non-crystalline Al$_{2}$O$_{3}$ with 7.2 surface OH per nm², reaction O-H* + ZnEt2 → O-ZnEt* + C2H6 (first ligand exchange), surface supercell of 1.11 nm² by r2SCAN+rVV10 (remark: this method missed its lab check on barriers; one patch of a glass that a learned potential made) -> surface reaction barrier from the adsorbed reactant, E$_{act}$ 0.39 eV, relative energy of the transition state (zero = separated reactants) -0.72 eV, reverse barrier from the adsorbed products 1.66 eV, overall kinetic barrier for reaction and desorption (largest cumulative climb between any state and a later one) 0.39 eV
ordered Hf$_{0.5}$Zr$_{0.5}$O$_{2}$ (Pc), lanthanum–strontium defect pair (LaZr–SrHf), polar orthorhombic phase, Hf and Zr in alternate (001) planes, charge 0, spin 1/2, about C1 symmetry, nucleus: Zr with 8 O at 2.03 to 2.59 Å, 2.2 Å from the atom with the most spin by PBEsol on HSE06 geometries (remark: the defect's images may have set the spin's place; the isotropic part is numerically unsure by about 3 MHz; the isotropic part lacks core polarization) -> isotropic ⁹¹Zr HFCC 9.43 MHz
amorphous InGaZnO4, H atom (neighbours Zn at 1.68 Å (which has 3 O), In at 1.98 Å (6 O); nearest O at 2.41 and 2.74 Å) at an O vacancy with one H 4.1 Å away (charge 0; as H on metal; the missing O was bonded to 2 In, 1 Ga and 1 Zn; the metals nearest to the vacant site are In at 1.9 Å, In at 2.1 Å, Zn at 2.2 Å, Ga at 3.3 Å and Ga at 3.4 Å) by LAK on r2SCAN geometries (remark: not checked against measurements; a learned potential made the glass; it may ionize in a larger cell; this form is never the stable one in HSE06) -> ¹H a$_{iso}$ 12.5 MHz, principal value of A(¹H) with the smallest magnitude 11.9 MHz, middle eigenvalue of the ¹H hyperfine matrix (ordered by magnitude) 12.0 MHz, principal hyperfine parameter A$_{ii}$ of ¹H (largest in magnitude) 13.7 MHz
Mg1 O1, gallium–vacancy defect pair (GaMg–VO), charge 0, spin 1/2, about C4v symmetry, nucleus: O with 6 Mg at 2.10 to 2.11 Å, 4.51 Å from the atom with the most spin, mean of 4 alike by r2SCAN on HSE06 geometries -> net unpaired spin inside the atomic Voronoi polyhedron 0.024 electrons